[PBE+D3(BJ)] β-Sn3N4 (space group P63/m), (0001) surface, 3.4 Å film: EA = 4.82 eV
[DFT-PBEsol] trigonal HfNbCN (space group P3m1, #156), O-on-N substitution (O_{N}), 1 in 9: density of states N(E) averaged over approximately EF ± 0.4 eV = 0.221 states/eV per atom
[HSE06@PBE] Ge2NCl (space group Pmn21), sheet, 1 layer: calculated minimum direct energy gap = 1.713 eV
[DFT-PBEsol] cubic Li4Zn4Sb3P (space group P-43m, #215): density = 4.891 g/cm³, avg. NN distance rNN = 2.574 Å, length of lattice vector a = 6.151 Å, average nearest-neighbor distance around P (CN = 8) = 2.536 Å, average nearest-neighbor distance around Sb (CN = 8) = 2.709 Å
[PET-MAD-S 1.6 (machine-learned potential)] SnCdSeTe (space group R3m), (11-20) surface, 4.3 Å film: E_surf = 0.14 J m-2
[DFT (LDA)] orthorhombic Pb2TiSnO6 (space group Amm2, #38) (remark: doubtful: it includes the strain energy of another functional's geometry): formation energy = -2.02 eV atom⁻¹
[HSE06@PBE] 2H-MoTe2 (space group P63/mmc), sheet, 2 layers: valence band maximum below the vacuum level = 4.92 eV; vs observed: MoTe2 (P63/mmc): ionisation energy 4.9 eV ((0001) face, photoemission)
[DFT-PBE] hexagonal Nb3TiN4 (space group P-6m2, #187): length of lattice vector a = 2.948 Å, c-axis lattice parameter = 11.33 Å
[PBE+D3(BJ)] 1T-PtSe2 (space group P-3m1, #164), isolated sheet, 3 layers: avg. NN distance rNN = 2.520 Å, vertical height h between the lowest and highest atoms = 12.41 Å, average interlayer spacing = 4.900 Å
[AM05] orthorhombic Zn3SO2 (space group Cmc21, #36): calculated minimum direct energy gap = 1.520 eV
[PET-MAD-S 1.6 (machine-learned potential)] orthorhombic Mo2WO9 (space group Cmmm, #65): atomic volume = 14.9 Å3/atom
[DFT-PBE] trigonal In5GaP3As3 (space group P31m, #157): atomic volume = 27.0 Å3/atom